gaseous MeCHO⁺, doublet, cation of: acetaldehyde | ωB97X-D3(BJ) | shortest carbon–hydrogen bond length: 1.087 Å | longest C–H bond length: 1.116 Å | interatomic distance d(C-C): 1.507 Å | carbon–oxygen bond length: 1.198 Å
gaseous CpH, name: cyclopentadiene | ωB97X-D3(BJ) | shortest carbon–hydrogen bond length: 1.082 Å | longest C–H bond length: 1.097 Å | smallest carbon-carbon bond distance: 1.340 Å | longest C–C bond: 1.502 Å
gaseous acac, name: the neutral radical of the acetylacetonato ligand | ωB97X-D3(BJ) | shortest carbon–hydrogen bond length: 1.095 Å | longest C–H bond length: 1.102 Å | smallest carbon-carbon bond distance: 1.467 Å | longest C–C bond: 1.515 Å | carbon–oxygen bond length: 1.226 Å
gaseous CH2OMe⁺, singlet, cation of: methoxymethyl radical | ωB97X-D3(BJ) | shortest carbon–hydrogen bond length: 1.087 Å | longest C–H bond length: 1.094 Å | shortest carbon–oxygen bond length: 1.234 Å | longest C–O bond length: 1.485 Å
gaseous iPrCpH, name: 1-isopropylcyclopentadiene | ωB97X-D3(BJ) | shortest carbon–hydrogen bond length: 1.092 Å | longest C–H bond length: 1.107 Å | smallest carbon-carbon bond distance: 1.348 Å | longest C–C bond: 1.537 Å
gaseous EtCOOH⁺, doublet, cation of: propionic acid | ωB97X-D3(BJ) | shortest carbon–hydrogen bond length: 1.089 Å | longest C–H bond length: 1.099 Å | smallest carbon-carbon bond distance: 1.514 Å | longest C–C bond: 1.532 Å | shortest carbon–oxygen bond length: 1.239 Å | longest C–O bond length: 1.284 Å
gaseous HiPr-amd, name: N,N'-diisopropylacetamidine | ωB97X-D3(BJ) | shortest carbon–hydrogen bond length: 1.099 Å | longest C–H bond length: 1.107 Å | smallest carbon-carbon bond distance: 1.518 Å | longest C–C bond: 1.531 Å | shortest carbon–nitrogen bond length: 1.275 Å | longest C–N bond length: 1.458 Å
gaseous iPrCp⁻, singlet, anion of: isopropylcyclopentadienyl radical | ωB97X-D3(BJ) | shortest carbon–hydrogen bond length: 1.096 Å | longest C–H bond length: 1.107 Å | smallest carbon-carbon bond distance: 1.415 Å | longest C–C bond: 1.538 Å
gaseous SiH3CH2SiH2Me⁺, doublet, cation of: 1,3-disilabutane | ωB97X-D3(BJ) | shortest carbon–hydrogen bond length: 1.099 Å | longest C–H bond length: 1.108 Å | shortest carbon–silicon bond length: 1.864 Å | longest C–Si bond length: 1.987 Å | shortest silicon–hydrogen bond length: 1.471 Å | longest Si–H bond length: 1.490 Å
gaseous CH2C≡CH⁻, singlet, anion of: propargyl radical | ωB97X-D3(BJ) | shortest carbon–hydrogen bond length: 1.087 Å | longest C–H bond length: 1.092 Å | smallest carbon-carbon bond distance: 1.276 Å | longest C–C bond: 1.351 Å
gaseous EtCp⁻, singlet, anion of: ethylcyclopentadienyl radical | ωB97X-D3(BJ) | shortest carbon–hydrogen bond length: 1.097 Å | longest C–H bond length: 1.108 Å | smallest carbon-carbon bond distance: 1.418 Å | longest C–C bond: 1.537 Å
gaseous dmbd⁺, doublet, cation of: 2,3-dimethyl-1,3-butadiene | ωB97X-D3(BJ) | shortest carbon–hydrogen bond length: 1.092 Å | longest C–H bond length: 1.102 Å | smallest carbon-carbon bond distance: 1.390 Å | longest C–C bond: 1.498 Å
gaseous SiMe2(OSiMe3)2⁺, doublet, cation of: octamethyltrisiloxane | ωB97X-D3(BJ) | shortest carbon–hydrogen bond length: 1.096 Å | longest C–H bond length: 1.105 Å | shortest silicon–carbon bond length: 1.836 Å | longest Si–C bond length: 2.205 Å | shortest silicon–oxygen bond length: 1.589 Å | longest Si–O bond length: 1.699 Å